Computed values

crystal, space group, theory, electron effective mass m* [m0]
GeSn3Si2N8, Pm, WC, 0.24